Simulation summary

Compound & Symmetry & System & Functional & Result \\
\hline
BaCoBi$_{2}$ & Cmcm, #63 & no spin & vdW-DF-cx & electronic DOS in a window of about ±0.4 eV centered on the Fermi energy 0.869 states/eV per atom \\
Ba3Sr3Ir3Al2Ga & Cm & - & DFT (LDA) & calculated bandgap energy 0.0 eV \\